crystal & symmetry & functional & result \\
\hline
Ca$_{2}$Cu$_{2}$Sn & Immm & r²SCAN & unscreened Drude ħω_p 3.25 eV; smallest eigenvalue of the unscreened plasma frequency tensor 3.05 eV; lowest plasmon frequency 11.91 eV; quasi-static Q$_{LSPR}$ (−ε$_{1}$/ε$_{2}$) at 633 nm 0.63; solar absorptance at zero transmittance 41 %; luminous transmittance T$_{lum}$ for a 10 nm thin film 30 % \\
Zn2Ga6Al & R3 & r²SCAN & calculated energy gap 0.0 eV \\